Simulation summary

Within DFT-PBEsol, alpha-NiS (P63/mmc) (remark: doubtful) is found to have a mean Fermi speed of 3.694 10⁵ m/s. A neutral Sn_Ge center in tetragonal SrNiSnGe2 (I4mm) (25-atom cell) was studied in DFT-r2SCAN, where its density of states within about 0.4 eV of the Fermi energy equals 0.346 states/eV per atom. Within DFT-PBEsol, AgNiSr$_3$ (P$\bar{1}$) is found to have a density of states within about 0.4 eV of the Fermi energy of 0.861 states/eV per atom. a FeV$_{11}$(001) slab (Immm) (6.2 Å film) was studied in DFT-PBEsol, where its surface energy equals 2.94 J/m2. Within AM05, ReAgKCl$_6$ (P312) is found to have a net magnetization of 0.33 μB/atom. Within DFT-HSE06, a ZnCuNiRh(110) slab (F$\bar{4}$3m) (10.2 Å film) (remark: doubtful: it includes the strain energy of another functional's geometry) is found to have a surface energy of 1.71 J/m2. Within DFT (LDA), the (110) surface of TiFeCoSn (F-43m) (6.3 Å film) (remark: doubtful) is found to have a net magnetization of 0.25 μB/atom. CdSbP (C2) was studied in DFT-r2SCAN, where its electron effective mass equals 0.23 mₑ.